At the DFT-HSE06 level, a neutral tellurium-on-lead antisite (site 2 of 4) in Pb7SeTe6 (space group I4/mmm) (28-atom cell) shows a calculated E_LUMO − E_HOMO of 0.000 eV.